{"compound": "Li2Mg3As2S", "space_group": "P4/mmm", "system": "S-site I, 1 in 4", "method": "DFT (PBE)", "remark": "doubtful", "substitution energy [eV]": 1.73}
{"compound": "ZnCdGeSiO6", "space_group": "R3", "system": "Ga substituting for Cd, 1 in 4", "method": "PET-OMat-S (machine-learned potential)", "substitution energy [eV]": 0.07}
{"compound": "TaWS4", "space_group": "P-6m2", "system": "S-site Br (next to 3 Ta), 1 in 16", "method": "PBE+D3(BJ)", "substitution energy [eV]": -0.10}
{"compound": "rock-salt NaBr", "system": "Na-site Li, 1 in 16", "method": "PBE+D3(BJ)", "remark": "doubtful: it includes the strain energy of another functional's geometry", "substitution energy [eV]": 0.20}
{"compound": "Ti3CN2", "space_group": "P-3m1", "system": "Ti-site Hf (next to 3 C and 3 N), 1 in 12", "method": "PET-OMAD-S (machine-learned potential)", "substitution energy [eV]": 0.28}
{"compound": "Sc3InN4", "space_group": "Pmmm", "system": "Al substituting for In, 1 in 4", "method": "DFT (PBE)", "substitution energy [eV]": -2.68}
{"compound": "ordered Mg0.25Zn0.75O", "space_group": "P3m1", "system": "Mg-site La, 1 in 4", "method": "r²SCAN+D4", "remark": "doubtful: it includes the strain energy of another functional's geometry", "substitution energy [eV]": 0.64}
{"compound": "AuInSeTe", "space_group": "R3m", "system": "In-site Cd, 1 in 7", "method": "DFT (PBE)", "substitution energy [eV]": -0.29}
{"compound": "ZrSiTe", "space_group": "P4/nmm", "system": "Te-site P, 1 in 16", "method": "PBE+D3(BJ)", "substitution energy [eV]": 0.21}
{"compound": "Ag2BiO3", "space_group": "Pc", "system": "Pd substituting for Ag (site 1 of 4), 1 in 8", "method": "revPBE", "remark": "doubtful: it includes the strain energy of another functional's geometry", "substitution energy [eV]": -1.17}
{"compound": "MoSnSi", "space_group": "P3212", "system": "Sn-site Al, 1 in 9", "method": "DFT (PBEsol)", "substitution energy [eV]": -1.30}
{"compound": "TiNbCo6", "space_group": "P4/mmm", "system": "Nb-site Ta, 1 in 4", "method": "DFT (PBEsol)", "substitution energy [eV]": -0.23}
{"compound": "SnMoSe4", "space_group": "P-6m2", "system": "Se-site As (next to 3 Mo), 1 in 16", "method": "rev-vdW-DF2", "substitution energy [eV]": 0.96}
{"compound": "Hf2TiC3", "space_group": "P2/m", "system": "Ti-site Mo, 1 in 4", "method": "DFT (PBEsol)", "substitution energy [eV]": 1.43}
{"compound": "zinc-blende AlP", "space_group": "F-43m", "system": "Mg substituting for Al, 1 in 16", "method": "DFT (PBEsol)", "substitution energy [eV]": 1.27}
{"compound": "Ru2Al3", "space_group": "I4/mmm", "system": "Pb substituting for Al (next to 9 Al and 5 Ru), 1 in 15", "method": "optB88-vdW", "remark": "doubtful: it includes the strain energy of another functional's geometry", "substitution energy [eV]": 3.18}